Calculated properties

Within hybrid DFT (HSE06), Mg2TlAl2 [P2/m] (remark: doubtful) is found to have an electronic DOS in a window of about ±0.2 eV centered on the Fermi energy of 0.337 states/eV per atom.

carbon [C2/m] (uniaxial [100] strain of +0.5%) was studied in DFT (r2SCAN), where its maximum first-shell bond length around carbon equals 1.591 angstrom and its ⟨ε_⊥⟩ equals -0.028 %.

In₂TeS [P4/mmm] was studied in DFT-LDA, where its electronic DOS in a window of about ±0.2 eV centered on the Fermi energy equals 0.355 states/eV per atom and its average band velocity magnitude at E_F equals 9.272 10⁵ m/s.

La2HfSn2 [Immm] was studied in SevenNet-l3i5 (machine-learned potential), where its mean atomic volume equals 30.6 A^3/atom.

Ga₆TeSe₂S₃ [P3m1] (uniaxial [11̄00] strain of +1.5%) was studied in PET-OMat-S+D3(BJ) (machine-learned potential), where its strain energy per atom equals 1.366 meV atom⁻¹ and its longitudinal stress in uniaxial tension (+) or compression (−) equals 1.219 GPa.

α-arsenic tritelluride ((100) in-plane biaxial strain of -1.6%) was studied in rev-vdW-DF2, where its strain energy per atom equals 3.837 meV atom⁻¹ and its average in-plane normal stress (+ tensile, − compressive) equals -1.347 GPa.

TaNbTe₈ [P422] was studied in AM05, where its enthalpy of formation equals -0.31 eV/atom.

Ti₂Fe₂RhPdAl₂ [P4̄m2] was studied in DFT-LDA, where its electronic DOS in a window of about ±0.2 eV centered on the Fermi energy equals 0.516 states/eV per atom and its maximum local spin moment equals 0.001 μ_B.